Simulation summary

According to r2SCAN, Au substituting for Cd (site 1 of 5) in Cd5ZnSe6 (space group P1) (1 in 10) has a unit-cell edge length a of 4.204 Å, a unit-cell edge length b of 6.993 Å, a unit cell dimension c of 11.41 Å, an average nearest-neighbor distance at the 4-coordinate dopant site of 2.594 Å and a change in average atomic volume of -1.058 %.

At the PBEsol level, NaBeP (space group P-6m2) shows a static relative permittivity of 11.2.